Simulation summary

crystal  symmetry  case  theory  remark  result
rock salt ZrN  Fm-3m  diffusion of the Cr<sub>Zr</sub>-V<sub>Zr</sub> complex  DFT (r2SCAN)  The lowest form has the vacancy as far from the guest as the definition allows, so they may repel, and be kept together only by the definition  migration barrier (in all three dimensions) 3.62 eV; top of the highest hop in which the guest moves 1.84 eV
BeO  P63mc  Ta migration by the interstitial mechanism, wurtzite, charge +5  hybrid DFT (HSE06)  r2SCAN's barrier changed by +0.32 eV from the smaller supercell to the larger, so it may not be converged in the cell's size; In r2SCAN another form that isn't compact lies up to 0.2 eV below the one that the barrier counts from  migration barrier (within the (0 0 1) plane) 2.12 eV
rutile GeO<sub>2</sub>  P4<sub>2</sub>/mnm  As hopping between interstitial positions, +3 charge state  DFT (r2SCAN)  -  migration barrier (along [0 1 0]) 1.76 eV; upper bound on the migration barrier (in all three dimensions) 1.99 eV
α-quartz SiO<sub>2</sub>  -  H hopping between interstitial positions, -1 charge state  CCSD(T) embedded in RPA+  this method missed its lab check  migration barrier (along [0 0 1]) 0.33 eV
zinc blende BN  -  He hopping between interstitial positions, neutral  DFT (r2SCAN)  this method missed its lab check  migration barrier (in all three dimensions) 2.39 eV
diamond-cubic Si  -  S hopping between interstitial positions, neutral  hybrid DFT (HSE06)  -  migration barrier (in all three dimensions) 1.62 eV
BaY<sub>2</sub>O<sub>4</sub>  Pnma  Ba vacancy diffusion, ion charge: 2, path: the easiest  HSE06 on a learned potential's paths  -  migration barrier 0.72 eV
InGaAs2  P-4m2  Ag migration by the interstitial mechanism, ordered zinc-blende, charge +1  hybrid DFT (HSE06)  -  migration barrier (in all three dimensions) 0.37 eV